Calculated properties

Q: What does r²SCAN give for InPt2Mg6 (space group Immm)?
A: The ratio of absorption cross-section to particle volume for a small sphere suspended in water at wavelengths of 400 to 700 nm is 18 μm²/μm³ and the ratio of absorption cross-section to particle volume for a small sphere suspended in water at wavelengths of 700 to 1350 nm is 2.9 μm²/μm³.

Q: What does r²SCAN give for Sc2TeSe (space group P63/mmc)?
A: The ratio of absorption cross-section to particle volume for a small sphere suspended in water at wavelengths of 400 to 700 nm is 27 μm²/μm³ and the ratio of absorption cross-section to particle volume for a small sphere suspended in water at wavelengths of 700 to 1350 nm is 8.8 μm²/μm³.

Q: What does r²SCAN give for InPtPd2 (space group Pmmn)?
A: The ratio of absorption cross-section to particle volume for a small sphere suspended in water at wavelengths of 400 to 700 nm is 20 μm²/μm³ and the ratio of absorption cross-section to particle volume for a small sphere suspended in water at wavelengths of 700 to 1350 nm is 4.7 μm²/μm³.

Q: What does r²SCAN give for AlNi2Mg3La2 (space group Cm)?
A: The ratio of absorption cross-section to particle volume for a small sphere suspended in water at wavelengths of 400 to 700 nm is 16 μm²/μm³ and the ratio of absorption cross-section to particle volume for a small sphere suspended in water at wavelengths of 700 to 1350 nm is 5.1 μm²/μm³.

Task: estimate the r²SCAN result for Hf2ZrSn (space group Cmcm).
Answer: ratio of absorption cross-section to particle volume for a small sphere suspended in water at wavelengths of 400 to 700 nm 15 μm²/μm³ and ratio of absorption cross-section to particle volume for a small sphere suspended in water at wavelengths of 700 to 1350 nm 5.2 μm²/μm³

Task: estimate the r²SCAN result for Ru2YCaSi2 (space group P4mm).
Answer: ratio of absorption cross-section to particle volume for a small sphere suspended in water at wavelengths of 400 to 700 nm 18 μm²/μm³ and ratio of absorption cross-section to particle volume for a small sphere suspended in water at wavelengths of 700 to 1350 nm 5.8 μm²/μm³

Task: estimate the r²SCAN result for Ga2Cu3Pt3 (space group Pmmm).
Answer: ratio of absorption cross-section to particle volume for a small sphere suspended in water at wavelengths of 400 to 700 nm 16 μm²/μm³ and ratio of absorption cross-section to particle volume for a small sphere suspended in water at wavelengths of 700 to 1350 nm 4.3 μm²/μm³

Task: estimate the r²SCAN result for Ga2Ru3Zr (space group P-3m1).
Answer: ratio of absorption cross-section to particle volume for a small sphere suspended in water at wavelengths of 400 to 700 nm 9.7 μm²/μm³ and ratio of absorption cross-section to particle volume for a small sphere suspended in water at wavelengths of 700 to 1350 nm 6.2 μm²/μm³

Q: What does r²SCAN give for PdNi3Si4 (space group P2_1/m)?
A: The ratio of absorption cross-section to particle volume for a small sphere suspended in water at wavelengths of 400 to 700 nm is 14 μm²/μm³ and the ratio of absorption cross-section to particle volume for a small sphere suspended in water at wavelengths of 700 to 1350 nm is 7.5 μm²/μm³.

Task: estimate the r²SCAN result for SrZn2 (space group P63/mmc).
Answer: ratio of absorption cross-section to particle volume for a small sphere suspended in water at wavelengths of 400 to 700 nm 20 μm²/μm³ and ratio of absorption cross-section to particle volume for a small sphere suspended in water at wavelengths of 700 to 1350 nm 4.9 μm²/μm³

Task: estimate the r²SCAN result for ScY3Ca4Se8 (space group R-3m).
Answer: ratio of absorption cross-section to particle volume for a small sphere suspended in water at wavelengths of 400 to 700 nm 11 μm²/μm³ and ratio of absorption cross-section to particle volume for a small sphere suspended in water at wavelengths of 700 to 1350 nm 30 μm²/μm³

Q: What does r²SCAN give for HoOs2Si2 (space group I4/mmm)?
A: The ratio of absorption cross-section to particle volume for a small sphere suspended in water at wavelengths of 400 to 700 nm is 19 μm²/μm³ and the ratio of absorption cross-section to particle volume for a small sphere suspended in water at wavelengths of 700 to 1350 nm is 8.3 μm²/μm³.

Task: estimate the r²SCAN+rVV10 result for SrSbAs (space group Cmm2).
Answer: ratio of absorption cross-section to particle volume for a small sphere suspended in water at wavelengths of 400 to 700 nm 20 μm²/μm³ and ratio of absorption cross-section to particle volume for a small sphere suspended in water at wavelengths of 700 to 1350 nm 3.3 μm²/μm³

Q: What does r²SCAN give for Rh3Ho7 (space group P6_3mc)?
A: The ratio of absorption cross-section to particle volume for a small sphere suspended in water at wavelengths of 400 to 700 nm is 16 μm²/μm³ and the ratio of absorption cross-section to particle volume for a small sphere suspended in water at wavelengths of 700 to 1350 nm is 5.4 μm²/μm³.

Task: estimate the r²SCAN result for Sc6Zn5In (space group Immm).
Answer: ratio of absorption cross-section to particle volume for a small sphere suspended in water at wavelengths of 400 to 700 nm 17 μm²/μm³ and ratio of absorption cross-section to particle volume for a small sphere suspended in water at wavelengths of 700 to 1350 nm 5.0 μm²/μm³

Task: estimate the r²SCAN result for BiCu2Pd5 (space group I4/mmm).
Answer: ratio of absorption cross-section to particle volume for a small sphere suspended in water at wavelengths of 400 to 700 nm 17 μm²/μm³ and ratio of absorption cross-section to particle volume for a small sphere suspended in water at wavelengths of 700 to 1350 nm 4.0 μm²/μm³

Task: estimate the r²SCAN result for Ga5Ti3 (space group Cmcm).
Answer: ratio of absorption cross-section to particle volume for a small sphere suspended in water at wavelengths of 400 to 700 nm 14 μm²/μm³ and ratio of absorption cross-section to particle volume for a small sphere suspended in water at wavelengths of 700 to 1350 nm 5.2 μm²/μm³

Q: What does r²SCAN give for Sn2Zn2Sc (space group Cmcm)?
A: The ratio of absorption cross-section to particle volume for a small sphere suspended in water at wavelengths of 400 to 700 nm is 9.4 μm²/μm³ and the ratio of absorption cross-section to particle volume for a small sphere suspended in water at wavelengths of 700 to 1350 nm is 3.6 μm²/μm³.

Q: What does r²SCAN give for AlGaPd (space group F-43m)?
A: The ratio of absorption cross-section to particle volume for a small sphere suspended in water at wavelengths of 400 to 700 nm is 32 μm²/μm³ and the ratio of absorption cross-section to particle volume for a small sphere suspended in water at wavelengths of 700 to 1350 nm is 1.0 μm²/μm³.

Q: What does r²SCAN give for SnAlLa (space group P-6m2)?
A: The ratio of absorption cross-section to particle volume for a small sphere suspended in water at wavelengths of 400 to 700 nm is 16 μm²/μm³ and the ratio of absorption cross-section to particle volume for a small sphere suspended in water at wavelengths of 700 to 1350 nm is 5.0 μm²/μm³.

Q: What does r²SCAN give for Zn3Cu4Ti2 (space group P-3m1)?
A: The ratio of absorption cross-section to particle volume for a small sphere suspended in water at wavelengths of 400 to 700 nm is 15 μm²/μm³ and the ratio of absorption cross-section to particle volume for a small sphere suspended in water at wavelengths of 700 to 1350 nm is 5.8 μm²/μm³.

Task: estimate the r²SCAN result for Cu2C2N3H2Cl2 (space group Imma).
Answer: ratio of absorption cross-section to particle volume for a small sphere suspended in water at wavelengths of 400 to 700 nm 0.88 μm²/μm³ and ratio of absorption cross-section to particle volume for a small sphere suspended in water at wavelengths of 700 to 1350 nm 4.6 μm²/μm³

Q: What does r²SCAN give for Al3Ba (space group Pmma)?
A: The ratio of absorption cross-section to particle volume for a small sphere suspended in water at wavelengths of 400 to 700 nm is 11 μm²/μm³ and the ratio of absorption cross-section to particle volume for a small sphere suspended in water at wavelengths of 700 to 1350 nm is 4.4 μm²/μm³.

Q: What does r²SCAN give for A15 PtNb3 (space group Pm-3n)?
A: The ratio of absorption cross-section to particle volume for a small sphere suspended in water at wavelengths of 400 to 700 nm is 9.3 μm²/μm³ and the ratio of absorption cross-section to particle volume for a small sphere suspended in water at wavelengths of 700 to 1350 nm is 2.9 μm²/μm³.

Q: What does r²SCAN give for ZrScC (space group P2_1/c)?
A: The ratio of absorption cross-section to particle volume for a small sphere suspended in water at wavelengths of 400 to 700 nm is 20 μm²/μm³ and the ratio of absorption cross-section to particle volume for a small sphere suspended in water at wavelengths of 700 to 1350 nm is 7.9 μm²/μm³.

Task: estimate the r²SCAN result for Sc8SbAs3Te4 (space group R-3m).
Answer: ratio of absorption cross-section to particle volume for a small sphere suspended in water at wavelengths of 400 to 700 nm 12 μm²/μm³ and ratio of absorption cross-section to particle volume for a small sphere suspended in water at wavelengths of 700 to 1350 nm 9.5 μm²/μm³

Task: estimate the r²SCAN result for FeRuRhGa (space group F-43m).
Answer: ratio of absorption cross-section to particle volume for a small sphere suspended in water at wavelengths of 400 to 700 nm 8.9 μm²/μm³ and ratio of absorption cross-section to particle volume for a small sphere suspended in water at wavelengths of 700 to 1350 nm 4.0 μm²/μm³

Q: What does r²SCAN give for ZnAuAgSr (space group R3m)?
A: The ratio of absorption cross-section to particle volume for a small sphere suspended in water at wavelengths of 400 to 700 nm is 33 μm²/μm³ and the ratio of absorption cross-section to particle volume for a small sphere suspended in water at wavelengths of 700 to 1350 nm is 4.6 μm²/μm³.

Q: What does r²SCAN give for Zr4Ga3Ge (space group Pmm2)?
A: The ratio of absorption cross-section to particle volume for a small sphere suspended in water at wavelengths of 400 to 700 nm is 14 μm²/μm³ and the ratio of absorption cross-section to particle volume for a small sphere suspended in water at wavelengths of 700 to 1350 nm is 6.5 μm²/μm³.

Q: What does r²SCAN give for Pu5Si3 (space group I4/mcm)?
A: The ratio of absorption cross-section to particle volume for a small sphere suspended in water at wavelengths of 400 to 700 nm is 13 μm²/μm³ and the ratio of absorption cross-section to particle volume for a small sphere suspended in water at wavelengths of 700 to 1350 nm is 4.3 μm²/μm³.

Q: What does r²SCAN give for NiMg2P (space group Amm2)?
A: The ratio of absorption cross-section to particle volume for a small sphere suspended in water at wavelengths of 400 to 700 nm is 21 μm²/μm³ and the ratio of absorption cross-section to particle volume for a small sphere suspended in water at wavelengths of 700 to 1350 nm is 6.3 μm²/μm³.

Q: What does r²SCAN give for Ga8Ir3Tm3 (space group Immm)?
A: The ratio of absorption cross-section to particle volume for a small sphere suspended in water at wavelengths of 400 to 700 nm is 12 μm²/μm³ and the ratio of absorption cross-section to particle volume for a small sphere suspended in water at wavelengths of 700 to 1350 nm is 5.8 μm²/μm³.